DFT results

SnPbCd₂SeTe₃ (Pm) by DFT (LDA) (remark: doubtful: it includes the strain energy of another functional's geometry) => E_mix (ref. Pb₂Cd₂SeTe₃ and Sn₂Cd₂SeTe₃, both Pm) -1.946 meV per atom